The Sc_Zr-V_O complex in m-ZrO2 (charge +2, spin 1/2, on the O site with 3 Zr at a mean 2.09 Å, about C1 symmetry, nucleus: Zr with 7 O at 2.03 to 2.27 Å, 2.22 Å from the atom with the most spin) was studied in PBEsol on HSE06 geometries (remark: the isotropic part is numerically unsure by about 3 MHz; the isotropic part lacks core polarization), where its isotropic hyperfine parameter a for zirconium-91 equals 4.38 MHz. An O atom (in C2H4O; bonded to C, and to Si of the surface) of reacted MeCHO (turned into C3H7O (with CH3 from the slab, on Si)) on amorphous SiO2 surface with OSiMe3 and OH densities of 2.1 and 2.1 nm⁻², respectively (coverage 0.69 per nm²) was studied in PBEsol ΔSCF on r2SCAN+rVV10 geometries (remark: not checked against measurements; one small patch, and a learned potential made the glass; the surface is metastable, as it has a lower form; other products may be lower), where its core-level O 1s binding-energy shift (relative to O bonded to C in gaseous MeCHO) equals -1.93 eV. Within hybrid DFT (HSE06), nitrogen on the oxygen site near the interface of a-HfO2 on a-InGaZn4O7 (0.2 Å into the amorphous InGaZn4O7 from interface 2, at a site bonded to 2 Hf + 1 Zn) (remark: one site in one model; one charge is only metastable; the glass itself may hold the carrier; this method missed its lab check) is found to have a 0/-1 trap level above the valence band edge of amorphous HfO2 of 2.68 eV and a thermodynamic transition level (0/-1), energy below the conduction band minimum of amorphous HfO2 of 2.88 eV. A Ti atom (bonded to 4 O, and to Co of the surface) of intact adsorbed Ti(OMe)4 on bare CoSi2(111) slab whose topmost trilayer is Si–Co–Si (coverage 0.91 per nm²) was studied in r2SCAN ΔSCF on r2SCAN+rVV10 geometries (remark: its lab check passed, but had no case like this; its calibration, in a metal, may not carry over; less sure for a transition metal in a compound), where its binding energy of the Ti 2p3/2 photoemission line (zero at the Fermi level, calibrated using one measured line) equals 455.87 eV. Within HSE06 on r2SCAN geometries, a Ga atom (bonded to 4 O; 3.77 Å from the defect) at an O vacancy holding one H (charge +1; as H on metal; the missing O was bonded to 2 Ga and 1 Zn; nearest metals Ga at 1.8 Å, Ga at 1.9 Å, Zn at 2.6 Å, Zn at 2.9 Å and Ga at 3.3 Å) in amorphous Ga-Zn oxide (Ga:Zn = 1:1) (remark: such values missed their lab check; a learned potential made the glass; the sign means little, as η is near 1) is found to have a quadrupole interaction constant C_Q of the ⁷¹Ga nucleus of -16.5 MHz. HCOOH adsorbed on the Rh(111) surface with 1.3 preadsorbed acetylacetonate ligands per nm² (1.57 nm² cell, acac: acetylacetonate) was studied in optB88-vdW//rev-vdW-DF2 (remark: the same calculation in rev-vdW-DF2 missed its lab check on clean surfaces), where its energy of adsorption (negative = exothermic) equals -0.89 eV. gaseous CuCl (name: copper monochloride) was studied in binary-encounter-Bethe (BEB) theory on G0W0 levels//ωB97X-D3(BJ) (remark: not checked against measurements), where its maximum total electron ionization cross section σ_max equals 6.90 Å² and its incident electron energy at maximum ionization cross section equals 104 eV. The Ir_Ga defect in monoclinic Ga2O3 (charge +2, spin 1, on the Ga site with 6 O at a mean 2.00 Å, about Cs symmetry, nucleus: Ga with 6 O at 1.90 to 2.21 Å, 3.17 Å from the atom with the most spin, mean of 2 alike) was studied in DD-PBE0 on HSE06 geometries, where its CQ(⁶⁹Ga) equals 14.3 MHz and its Voronoi spin population of the atom equals 0.005 electrons. A C atom (in C4H10AlO; bonded to 3 H and Al) of the adsorbed product of the step N-H* + AlMe2(OiPr) → N-AlMe(OiPr)* + CH4 on NH/TiN(111) (1 ML, bulk-continuation N sites) (coverage 1.08 per nm²) was studied in r2SCAN on r2SCAN+rVV10 geometries (remark: an idealized termination; the product may have lower forms), where its net Bader charge of the carbon atom in the ground state equals -0.69 e. The Ir_Al defect in wurtzite AlN [P6_3mc, #186] (net spin 2 μB at charge -2 and 1 μB at charge -3, in a metastable form at charge -3) was studied in HISS (remark: the carrier changes its orbital on the way; such barriers missed their lab check, and real ones can be far lower), where its Marcus-theory energy barrier to electron capture, initial charge -2 equals 0.00 eV. The etch step (*Ge)3GeBr + HF(g) → (*Ge)2GeBrF + *GeH (HF breaking the Ge-Ge back bond) on (111) surface of germanium with every outermost atom terminated by a single bromine atom (1.25 nm² cell) was studied in r2SCAN+rVV10 (remark: other bonds change too; the product probably lies well above its usual form), where its interatomic distance between the newly bonded Ge and F atoms in the product equals 1.77 Å and its interatomic distance between the newly bonded Ge and H atoms in the product equals 1.58 Å. C on B's site next to Mg on B's site in h-BN [P63/mmc] (at the measured lattice, charge +1, spin 1/2, about C1 symmetry, nucleus: B with 3 N at 1.43 to 1.46 Å, 1.43 Å from the atom with the most spin) was studied in r2SCAN on HSE06 geometries, where its boron-11 quadrupole coupling constant (QCC) equals 3.65 MHz and its Voronoi spin population of the atom equals 0.005 electrons. The reaction Si-O + H2 → Si-H + H-O of one molecule with one Si-O bond in amorphous ZrSiO4 (at one 1.67 Å bond picked for a low product, with the attacked Si bonded to 4 O, and the leaving O to 1 Si and 2 Zr at angles of 98° and 105° to the bond) was studied in r2SCAN on r2SCAN+rVV10 geometries (remark: barely checked against measurements; a learned potential made the glass; probably about 0.2 eV too low, to judge by coupled cluster on molecules; the search is unsure in glasses with a metal), where its E(TS) − E(free molecule) − E(empty glass) equals 1.84 eV and its barrier to reaction from the molecule's energetically most favourable state beside the bond equals 1.81 eV. Within harmonic transition-state theory on RPBE//rev-vdW-DF2, cleavage of one Al–N(CH3)2 bond in adsorbed Al(N(CH3)2)3 to give Al(N(CH3)2)2* + N(CH3)2* on the Al-terminated RuAl(100) slab precovered by 16.1 O atoms per nm² (1.61 nm² cell) (remark: the surface itself rearranges; counts from the reactant's rearranged layer; the top may be too high, as its layer is in a higher form than the reactant's; may include a further rebuilding of the surface; any barrier to entering the layer is left out; only an estimate, as no saddle converged; may be too fast, as any rise to the separated fragments isn't counted) is found to have a log10 of the reactive uptake coefficient at 300 °C, excluding site blocking by the layer of -7.3. Within RPBE, a Si dangling bond back-bonded to three Si atoms near the HfO2/Si(001) interface (0.6 Å into the Si from interface 1, the upper (001) face of Si against HfO2, total charge 0, reaction: Si-H + HF → Si-F + H2) (remark: one path at one site in one model; not checked against measurements) is found to have an E_rel of the initial state (ref. charge-neutral passivated site alone and free HF) of 0.72 eV, an energy of the activated complex (ref. charge-neutral passivated site alone and free HF) of 1.82 eV, a final-state energy relative to the isolated neutral passivated site and gas-phase HF of 0.27 eV and an E(separated products) − E(separated reactants) of -0.56 eV. Within HSE06 on r2SCAN+rVV10 geometries, AbA BcB-stacked Janus bilayer WSSe (Se-W-S/S-W-Se) (at -2% biaxial strain, sites lettered from the bottom, anions in capitals) (remark: not checked against measurements) is found to have a theoretical VBM–CBM gap of 1.85 eV.